## CdMgTe2 (space group P-4m2, No. 115)
DFT-HSE06 results
computed least direct gap: 2.37 eV

## PaPt2In (space group P21/m)
DFT-r2SCAN results
density: 14.78 g/cm³
energy above competing phases: 17 meV/atom
cohesive energy: 5.96 eV/atom
states at Fermi level: 0.95 per eV per atom

## Mg2Hf4TiNbN8 (space group I4/mmm), interstitial H
DFT-r2SCAN results
binding energy of one added H atom: -1.74 eV
volume that one added H atom takes up: 3.3 Å³
change of the cell's net moment with one H atom added: 0.00 μB

## N2SrZr(201) surface (space group P4/nmm, No. 129)
DFT-r2SCAN results
surface energy: 1.18 J/m²